HSE06+D3 predicts that AlLiTe2 (Pna2_1, no. 33) has a formation energy of -0.79 eV per atom.
r²SCAN gives NbZrS3 (P2_1/m, no. 11) a formation energy of -1.55 eV per atom.
a fit to the RPA's screening (on r²SCAN's bands) gives GaAl3O6 (R3) an inverse screening radius of 1.51 Å⁻¹.
DFT-LDA gives NbHf15Ge16 (Cm, no. 8) a K_0 of 151 GPa.
r²SCAN predicts that Hg4Ag3Sc (321) (Im-3m, no. 229) has a surface formation energy of 0.62 J m-2.
the study of a defect (r²SCAN+rVV10, along one configuration coordinate) predicts that C incorporated on the N sublattice in ZrHfN2IBr (P2_1/m, no. 11) has an acceptor emission bandwidth at RT of 0.37 eV and a defect Huang-Rhys factor S of 5.9.
r²SCAN+rVV10 gives SnAg2CaO4 (C2/c, no. 15) a shear elastic modulus of 30 GPa and an elastic modulus (E) of 84 GPa.
HSE predicts that Zr2Ru4PbSn (P4/mmm) has a calculated E_g (direct) of 0.32 eV and a calculated energy gap including spin-orbit interaction of 0.29 eV.
r²SCAN gives CsLa4Ni9ZnGe10 (I-4m2) a mass density of 7.08 g/cm^3, a formation energy with respect to competing phases of 50 meV/atom, an atomisation energy per atom of 4.51 eV per atom and a density of states at the Fermi level of 0.73 per eV per atom.
HSE gives In3Y2LaO9 (Pnma, no. 62) a cell volume per atom of 13.2 Å³/atom.
r²SCAN+U+rVV10 gives Fe6O7 (P1, no. 1) a cell volume per atom of 10.8 Å³/atom.
r²SCAN+U predicts that Co3V2O8 (Cmce) has a formation energy of -1.92 eV per atom.